When a pair of neutral I and Ir atoms in vacuum (best candidate found for the electronic ground state) is calculated with scalar-relativistic r2SCAN, the energy of the HOMO with the atoms 1.5 Å apart is -5.25 eV, the energy of the HOMO with the atoms 1.6 Å apart is -5.27 eV, the energy of the HOMO with the atoms 1.8 Å apart is -5.10 eV, the energy of the HOMO with the atoms 2 Å apart is -4.82 eV and the energy of the HOMO with the atoms 2.2 Å apart is -5.12 eV.

When an isolated pair of neutral In and Tl atoms (lowest electronic state found) is calculated with scalar-relativistic r2SCAN, the energy of the HOMO with the atoms 0.9 Å apart is -7.42 eV, the energy of the HOMO with the atoms 1 Å apart is -7.29 eV, the energy of the HOMO with the atoms 1.1 Å apart is -6.20 eV, the energy of the HOMO with the atoms 1.2 Å apart is -5.32 eV, the energy of the HOMO with the atoms 1.3 Å apart is -5.24 eV and the energy of the HOMO with the atoms 1.4 Å apart is -5.60 eV.

When an isolated pair of neutral Sc and Cu atoms (lowest electronic state found) is calculated with scalar-relativistic r2SCAN, the energy of the HOMO with the atoms 1.1 Å apart is -3.73 eV, the energy of the HOMO with the atoms 1.2 Å apart is -3.65 eV, the energy of the HOMO with the atoms 1.3 Å apart is -3.54 eV, the energy of the HOMO with the atoms 1.4 Å apart is -3.38 eV, the energy of the HOMO with the atoms 1.5 Å apart is -3.20 eV and the energy of the HOMO with the atoms 1.6 Å apart is -3.01 eV.

We ran scalar-relativistic r2SCAN on a pair of neutral Li and Pt atoms in vacuum (best candidate found for the electronic ground state) and found that its energy of the HOMO with the atoms 0.9 Å apart is -4.10 eV, its energy of the HOMO with the atoms 1 Å apart is -4.34 eV, its energy of the HOMO with the atoms 1.1 Å apart is -4.68 eV, its energy of the HOMO with the atoms 1.2 Å apart is -5.03 eV, its energy of the HOMO with the atoms 1.3 Å apart is -5.31 eV and its energy of the HOMO with the atoms 1.4 Å apart is -5.39 eV.

When a pair of neutral Sr and Bi atoms in vacuum (best candidate found for the electronic ground state) is calculated with scalar-relativistic r2SCAN, the energy of the HOMO with the atoms 0.8 Å apart is -3.27 eV, the energy of the HOMO with the atoms 0.9 Å apart is -3.00 eV, the energy of the HOMO with the atoms 1 Å apart is -2.90 eV, the energy of the HOMO with the atoms 1.1 Å apart is -2.80 eV, the energy of the HOMO with the atoms 1.2 Å apart is -2.62 eV and the energy of the HOMO with the atoms 1.3 Å apart is -2.36 eV.

When a pair of neutral Ne and Y atoms in vacuum (best candidate found for the electronic ground state) is calculated with scalar-relativistic r2SCAN, the energy of the HOMO with the atoms 0.2 Å apart is -4.68 eV, the energy of the HOMO with the atoms 0.25 Å apart is -3.90 eV, the energy of the HOMO with the atoms 0.3 Å apart is -5.14 eV, the energy of the HOMO with the atoms 0.35 Å apart is -4.89 eV, the energy of the HOMO with the atoms 0.4 Å apart is -4.65 eV and the energy of the HOMO with the atoms 0.45 Å apart is -4.43 eV.

When a pair of neutral O and Mo atoms in vacuum (best candidate found for the electronic ground state) is calculated with scalar-relativistic r2SCAN, the energy of the HOMO with the atoms 0.45 Å apart is -4.59 eV, the energy of the HOMO with the atoms 0.5 Å apart is -4.35 eV, the energy of the HOMO with the atoms 0.6 Å apart is -3.82 eV, the energy of the HOMO with the atoms 0.7 Å apart is -2.27 eV, the energy of the HOMO with the atoms 0.8 Å apart is -3.07 eV and the energy of the HOMO with the atoms 0.9 Å apart is -3.26 eV.

When a pair of neutral Lu and Pt atoms in vacuum (best candidate found for the electronic ground state) is calculated with scalar-relativistic r2SCAN, the energy of the HOMO with the atoms 0.45 Å apart is -3.55 eV, the energy of the HOMO with the atoms 0.5 Å apart is -3.55 eV, the energy of the HOMO with the atoms 0.6 Å apart is -3.09 eV, the energy of the HOMO with the atoms 0.7 Å apart is -3.32 eV, the energy of the HOMO with the atoms 0.8 Å apart is -3.45 eV and the energy of the HOMO with the atoms 0.9 Å apart is -3.48 eV.